Q: What does scalar-relativistic r²SCAN give for an isolated neutral Fe–Tl atom pair (lowest electronic state found)?
A: The relative energy E_rel of the second-lowest vs. the lowest electronic configuration found at 1.3 Å is 0.20 eV, the relative energy E_rel of the second-lowest vs. the lowest electronic configuration found at 1.4 Å is 0.38 eV, the relative energy E_rel of the second-lowest vs. the lowest electronic configuration found at 1.5 Å is 0.11 eV, the relative energy E_rel of the second-lowest vs. the lowest electronic configuration found at 1.6 Å is 0.10 eV, the relative energy E_rel of the second-lowest vs. the lowest electronic configuration found at 1.8 Å is 0.09 eV and the relative energy E_rel of the second-lowest vs. the lowest electronic configuration found at 2 Å is 0.37 eV.

Task: estimate the PBE0-D3(BJ) on r²SCAN+rVV10 geometries result for the reaction Ge-O + HF → Ge-F + H-O of one molecule with one Ge-O bond in glassy GeO2 (at one 1.75 Å bond picked as typical, with the attacked Ge bonded to 4 O, and the leaving O to 2 Ge at an angle of 132° to the bond) (remark: barely checked against measurements; a learned potential made the glass; other bonds change too; probably about 0.2 eV too low, to judge by coupled cluster on molecules; the attacked bond doesn't fully break).
Answer: energy of the activated complex relative to the free gas and the bare glass 0.68 eV and activation barrier ΔE‡ referenced to the molecule's most stable precursor state at the bond 1.01 eV

Task: estimate the DD-RSH-CAM result for Mo on C's site in 4H-SiC (P63mc) (on the 2b site with 4 Si neighbours at a mean 1.88 Å).
Answer: nearest-neighbour Mo–C distance, charge state +3 2.16 Å, off-centre displacement of the Mo atom at charge +3 1.64 Å, nearest-neighbour Mo–Si distance, charge state +2 2.19 Å, off-centre displacement of the Mo atom at charge +2 1.57 Å, nearest-neighbour Mo–Si distance, charge state +1 2.20 Å and off-centre displacement of the Mo atom at charge +1 1.25 Å

Task: estimate the transition-state theory on HSE06-D3(BJ)//r²SCAN+rVV10 with a ωB97M-V cluster correction result for the etch step (*Ge)(*GeH)GeF2 + HCl(g) → (*Ge)GeClF2 + *GeH2 (HCl breaking the Ge-Ge chain bond; once the site has reacted with 1 HF) on Ge(110), with one H on each top Ge atom (1.36 nm² cell) (remark: r2SCAN+rVV10 missed its lab check on barriers).
Answer: common logarithm of the rate in s⁻¹ per empty site for crossing the barrier from the gas at 1 Torr and 25 °C -26.0, common logarithm of the rate in s⁻¹ per empty site for crossing the barrier from the gas at 1 Torr and 250 °C -13.6, common logarithm of the rate in s⁻¹ per empty site for crossing the barrier from the gas at 1 Torr and 600 °C -6.9, log10(k/s⁻¹) for barrier crossing from the adsorbed state at 25 °C -19.8 and log10(k/s⁻¹) for barrier crossing from the adsorbed state at 250 °C -6.1

Q: What does r²SCAN ΔSCF on HSE06 geometries give for an O atom (bonded to 1 H at 0.99 Å and 3 Hf at 2.13 to 2.67 Å; bonded to the added H; 2.6 Å into the amorphous HfO2 from the interface) at interstitial H (charge +1; 1.7 Å into the amorphous HfO2 from the interface) in a stack of amorphous HfO2 on amorphous InGaZnO4 (remark: atoms' shifts narrowly missed their lab check; one small model of the interface; the band offset between the layers probably has the wrong sign)?
A: The O 1s core-level shift with respect to the mean binding energy in the interior of a-InGaZnO4 without the defect is 0.98 eV.

Q: What does r²SCAN + T-matrix and Boltzmann transport give for iron incorporated on the silicon sublattice (FeSi) in beta-Si3N4 (charge -2, 4 unpaired electrons, no free-carrier scattering, 1e20 defects/cm³, averaged over directions) (remark: this method missed its lab check on dopants that give free carriers; leaves out scattering by the defect's spin or reorientation; may not be converged in the phonon mesh; this method makes the pure crystal's conductivity far too high)?
A: The LTC at 300 K with the defect modelled solely by its mass difference ΔM is 151 W/(m·K).

Task: estimate the transition-state theory on r²SCAN+rVV10 result for the reaction 2 N (adatoms) → N2(g) (desorption of a group V dimer) at two adatoms in neighbouring hollows (bare N and bare N) on clean InN(0001) with N adatoms (not counting the cost of moving one adatom there from the 2×2 pattern, 1.30 nm² cell) (remark: not checked against measurements; a spin crossing wasn't calculated).
Answer: lg(k/s⁻¹) at 400 °C -0.6, lg(k/s⁻¹) at 550 °C 2.1 and lg(k/s⁻¹) at 700 °C 3.9

Task: estimate the r²SCAN+rVV10 result for a (001)-oriented SrRuO3/P4mm-PbTiO3/SrRuO3 heterostructure with RuO2-terminated electrodes under short-circuit boundary conditions (9 cation planes thick, ending in PbO, cubic perovskite SrRuO3 strained to fit the film, abrupt single-domain model) (remark: the same calculation in HSE06 missed its lab check; the film is so thin that its interfaces distort its middle).
Answer: n-type SBH (polarization away from the interface) 0.95 eV, n-type Schottky barrier with polarisation pointing towards the interface 0.35 eV, depth of the valence-band maximum below the electrode Fermi level (P away from the interface) 0.93 eV and φBp at the interface where P points from the film into the electrode 1.53 eV

Q: What does RPBE give for N adatom on a bare Al(111) slab (coverage 0.91 per nm²) (remark: the same calculation in r2SCAN+rVV10 missed its lab check)?
A: The adsorption energy, negative when adsorption is favourable is -6.08 eV and the energy of adsorption from half an isolated N2 molecule is -1.01 eV.

Q: What does transition-state theory on HSE06-D3(BJ)//r²SCAN+rVV10 give for MoCl5 adsorbed on a full inhibitor layer of methanesulfonic acid (bound by MeSO3H + OH* → CH3SO3* + H2O; 3.6 per nm²), less one molecule per cell, on amorphous Al2O3 surface bearing 7.2 OH groups per nm² (1.11 nm² cell, gas at 10 Pa) (remark: not checked against measurements; one patch of a glass that a learned potential made; the adsorbed precursor has a lower state, perhaps behind a barrier; the slab has a lower form; with estimated vibrations)?
A: The log10 of the equilibrium fractional coverage of the molecular (non-dissociated) precursor state at 400 °C, ignoring its reactions is -4.8.

Q: What does HSE06 on r²SCAN geometries give for trigonal SiO2 (P3121, No. 152) (α-quartz structure, in compression along [10-10], other stresses relaxed) (remark: on a coarse k-mesh that may miss the band edges)?
A: The Eg at the highest stress reached with r2SCAN is 7.22 eV.

Task: estimate the optB88-vdW//r²SCAN+rVV10 result for the reaction Ru(chd)(CO)3 → Ru(chd)(CO)2* + CO* (Ru(chd)(CO)3 = tricarbonyl(1,3-cyclohexadiene)ruthenium) at a full inhibitor layer of butanal (bound by butanal → C4H7O* + ½ H2; 5.6 per nm²), less one molecule per cell, on bare TiN(100) (1.78 nm² cell) (remark: not checked against measurements; its electronic state is in doubt).
Answer: reaction barrier from the adsorbed state 1.90 eV